Calculations on Sr2MnTeO6 (Fm-3m) with MACE-MPA-0 (machine-learned potential) (remark: not the ground state) yield a VRH Poisson's ratio of 0.284, a speed of sound (longitudinal, polycrystalline) of 5.996 km s⁻¹, a polycrystalline shear wave velocity of 3.295 km s⁻¹ and a θ_D from elastic constants of 456.6 K. With rVV10, we obtain for trigonal V₂CrS₆ (P3̄1m, No. 162) a VRH Poisson's ratio of 0.251. Calculations on orthorhombic NbW₃ (Immm, No. 71) with GGA-PBEsol yield a VRH Poisson's ratio of 0.304, a speed of sound (longitudinal, polycrystalline) of 5.246 km s⁻¹, a polycrystalline shear wave velocity of 2.785 km s⁻¹ and a θ_D from elastic constants of 367.3 K. With GGA-PBEsol, we obtain for TaRuNiAl (F-43m) a VRH Poisson's ratio of 0.407. Calculations on CsLiSeO4 (F-43m) with GGA-PBEsol yield a VRH Poisson's ratio of 0.327, a speed of sound (longitudinal, polycrystalline) of 3.950 km s⁻¹, a polycrystalline shear wave velocity of 2.004 km s⁻¹ and a θ_D from elastic constants of 249.3 K. Calculations on orthorhombic AlCoRuNi (Pmmm, No. 47) with GGA-PBEsol yield a VRH Poisson's ratio of 0.318, a speed of sound (longitudinal, polycrystalline) of 6.279 km s⁻¹, a polycrystalline shear wave velocity of 3.244 km s⁻¹ and a θ_D from elastic constants of 472.8 K. With GGA-PBEsol, we obtain for cubic BaSrZnTeO₆ (F4̄3m, No. 216) a VRH Poisson's ratio of 0.288, a speed of sound (longitudinal, polycrystalline) of 5.863 km s⁻¹, a polycrystalline shear wave velocity of 3.200 km s⁻¹ and a θ_D from elastic constants of 452.2 K. With HISS, we obtain for CrAl4 (Im-3m) a VRH Poisson's ratio of 0.208, a speed of sound (longitudinal, polycrystalline) of 8.250 km s⁻¹, a polycrystalline shear wave velocity of 5.012 km s⁻¹ and a θ_D from elastic constants of 633.7 K. With HSE, we obtain for cubic Ba₂SrSO₆ (Fm3̄m, No. 225) a VRH Poisson's ratio of 0.281, a speed of sound (longitudinal, polycrystalline) of 5.927 km s⁻¹, a polycrystalline shear wave velocity of 3.272 km s⁻¹ and a θ_D from elastic constants of 455.2 K. Calculations on cubic Ba₂TiPtO₆ (Fm3̄m, No. 225) with LDA yield a VRH Poisson's ratio of 0.273, a speed of sound (longitudinal, polycrystalline) of 6.410 km s⁻¹, a polycrystalline shear wave velocity of 3.580 km s⁻¹ and a θ_D from elastic constants of 514.0 K. With GGA-PBEsol, we obtain for L12 VIr₃ a VRH Poisson's ratio of 0.230, a speed of sound (longitudinal, polycrystalline) of 5.936 km s⁻¹, a polycrystalline shear wave velocity of 3.517 km s⁻¹ and a θ_D from elastic constants of 484.9 K. With GGA-PBEsol, we obtain for Zr6CdAg (Pm-3) a VRH Poisson's ratio of 0.298, a speed of sound (longitudinal, polycrystalline) of 4.792 km s⁻¹, a polycrystalline shear wave velocity of 2.569 km s⁻¹ and a θ_D from elastic constants of 310.0 K. With GGA-PBEsol, we obtain for half-Heusler LiInGe (F-43m) a VRH Poisson's ratio of 0.198, a speed of sound (longitudinal, polycrystalline) of 4.333 km s⁻¹, a polycrystalline shear wave velocity of 2.660 km s⁻¹ and a θ_D from elastic constants of 318.2 K. With HSE, we obtain for cubic NaYRuH₆ (F4̄3m, No. 216) a VRH Poisson's ratio of 0.218, a speed of sound (longitudinal, polycrystalline) of 5.672 km s⁻¹, a polycrystalline shear wave velocity of 3.405 km s⁻¹ and a θ_D from elastic constants of 530.6 K. With HSE, we obtain for Ba2GaTaO6 (Fm-3m) a VRH Poisson's ratio of 0.274, a speed of sound (longitudinal, polycrystalline) of 6.096 km s⁻¹, a polycrystalline shear wave velocity of 3.402 km s⁻¹ and a θ_D from elastic constants of 479.2 K. Calculations on Ti3PbB (Pm-3m) with HSE yield a VRH Poisson's ratio of 0.243, a speed of sound (longitudinal, polycrystalline) of 5.836 km s⁻¹, a polycrystalline shear wave velocity of 3.399 km s⁻¹ and a θ_D from elastic constants of 445.1 K. With HSE, we obtain for cubic FrRbTiCl₆ (F4̄3m, No. 216) a VRH Poisson's ratio of 0.288, a speed of sound (longitudinal, polycrystalline) of 2.181 km s⁻¹, a polycrystalline shear wave velocity of 1.190 km s⁻¹ and a θ_D from elastic constants of 124.8 K. Calculations on CaAgSb (F-43m) with vdW-DF-cx yield a VRH Poisson's ratio of 0.296, a speed of sound (longitudinal, polycrystalline) of 4.037 km s⁻¹, a polycrystalline shear wave velocity of 2.172 km s⁻¹ and a θ_D from elastic constants of 245.4 K. Calculations on damiaoite (PtIn₂) with PET-OMAD-S (machine-learned potential) yield a VRH Poisson's ratio of 0.376, a speed of sound (longitudinal, polycrystalline) of 3.509 km s⁻¹, a polycrystalline shear wave velocity of 1.565 km s⁻¹ and a θ_D from elastic constants of 188.8 K. With GGA-PBEsol, we obtain for orthorhombic NbTaWMo (Cmm2, No. 35) a VRH Poisson's ratio of 0.341, a speed of sound (longitudinal, polycrystalline) of 5.092 km s⁻¹, a polycrystalline shear wave velocity of 2.499 km s⁻¹ and a θ_D from elastic constants of 329.0 K. With vdW-DF3-opt2, we obtain for cubic ScZrW₄ (F4̄3m, No. 216) a VRH Poisson's ratio of 0.328, a speed of sound (longitudinal, polycrystalline) of 4.865 km s⁻¹, a polycrystalline shear wave velocity of 2.459 km s⁻¹ and a θ_D from elastic constants of 311.7 K. With LDA, we obtain for MgRh3B (Pm-3m) a VRH Poisson's ratio of 0.275, a speed of sound (longitudinal, polycrystalline) of 6.447 km s⁻¹, a polycrystalline shear wave velocity of 3.593 km s⁻¹ and a θ_D from elastic constants of 505.9 K. With GGA-PBEsol, we obtain for orthorhombic ZrTi₂C (Cmmm, No. 65) a VRH Poisson's ratio of 0.285, a speed of sound (longitudinal, polycrystalline) of 6.390 km s⁻¹, a polycrystalline shear wave velocity of 3.501 km s⁻¹ and a θ_D from elastic constants of 466.8 K. Calculations on B1 BaTe with r²SCAN yield a VRH Poisson's ratio of 0.255, a speed of sound (longitudinal, polycrystalline) of 3.312 km s⁻¹, a polycrystalline shear wave velocity of 1.898 km s⁻¹ and a θ_D from elastic constants of 177.8 K. Calculations on cubic Fr₂NaGaCl₆ (Fm3̄m, No. 225) with PET-MAD-S 1.6 (machine-learned potential) yield a VRH Poisson's ratio of 0.259, a speed of sound (longitudinal, polycrystalline) of 3.195 km s⁻¹, a polycrystalline shear wave velocity of 1.823 km s⁻¹ and a θ_D from elastic constants of 198.2 K. Calculations on cubic Rh₇Ga (Fm3̄m, No. 225) with GGA-PBEsol yield a VRH Poisson's ratio of 0.275, a speed of sound (longitudinal, polycrystalline) of 6.206 km s⁻¹, a polycrystalline shear wave velocity of 3.457 km s⁻¹ and a θ_D from elastic constants of 481.2 K. Calculations on orthorhombic CoPtNi (Imm2, No. 44) with r²SCAN yield a VRH Poisson's ratio of 0.313, a speed of sound (longitudinal, polycrystalline) of 5.069 km s⁻¹, a polycrystalline shear wave velocity of 2.646 km s⁻¹ and a θ_D from elastic constants of 380.8 K. Calculations on zinc-blende CdS with GGA-PBEsol yield a VRH Poisson's ratio of 0.370, a speed of sound (longitudinal, polycrystalline) of 4.205 km s⁻¹, a polycrystalline shear wave velocity of 1.912 km s⁻¹ and a θ_D from elastic constants of 220.0 K. When CdS (P63mc) is measured, the longitudinal speed of sound is 4.5 km/s (single crystal, 300 K, piezoelectrically active mode) and the Debye temperature is 210 K (300 K). When CdS (hexagonal, P63mc) is measured, the Poisson's ratio is 0.38 (polycrystal, 293 K). When CdS (hexagonal, class 6mm, P63mc) is measured, the transverse speed of sound is 1800 m/s, or 1.8 km/s (piezoelectrically stiffened shear mode v4D). Calculations on cubic AlNbO₄ (F4̄3m, No. 216) with GGA-PBEsol yield a VRH Poisson's ratio of 0.401, a speed of sound (longitudinal, polycrystalline) of 7.586 km s⁻¹, a polycrystalline shear wave velocity of 3.089 km s⁻¹ and a θ_D from elastic constants of 362.6 K. Calculations on YScGe2 (Amm2) with GGA-PBEsol yield a VRH Poisson's ratio of 0.235, a speed of sound (longitudinal, polycrystalline) of 5.474 km s⁻¹, a polycrystalline shear wave velocity of 3.222 km s⁻¹ and a θ_D from elastic constants of 389.2 K. Calculations on Si4GeSn3 (P-43m) with BLYP yield a VRH Poisson's ratio of 0.177, a theoretical Vickers hardness (H_v, empirical model) of 5.601 GPa, a speed of sound (longitudinal, polycrystalline) of 4.894 km s⁻¹, a polycrystalline shear wave velocity of 3.065 km s⁻¹ and a θ_D from elastic constants of 329.2 K. Calculations on cubic PtPd₆Cu (Fm3̄m, No. 225) with GGA-PBEsol yield a VRH Poisson's ratio of 0.364, a speed of sound (longitudinal, polycrystalline) of 4.761 km s⁻¹, a polycrystalline shear wave velocity of 2.203 km s⁻¹ and a θ_D from elastic constants of 304.7 K.